InAl$_6$Sb$_3$As$_4$ (space group C2/m, monoclinic), P = 8 GPa | r²SCAN+SOC | density of states within about 0.4 eV of the Fermi energy 0.306 states/eV per atom
Co$_2$AgAl intermetallic (space group P3m1, trigonal), +1% [1$\bar{1}$00] uniaxial strain | EAM (force field) | strain energy 0.551 meV atom⁻¹ | uniaxial normal stress (compression negative) 1.262 GPa
Al$_4$P$_2$AsSb (space group Amm2, orthorhombic), (001) biaxial strain, ε = -0.75% | PBEsol | strain energy 0.902 meV atom⁻¹ | average of the two in-plane principal stresses (tension taken as positive) -0.833 GPa
CdHg$_3$S$_3$Se (space group R3m, rhombohedral) | HSE06 | theoretical min. direct gap 0.328 eV | directionally averaged hole effective mass (harmonic mean) 0.128 mₑ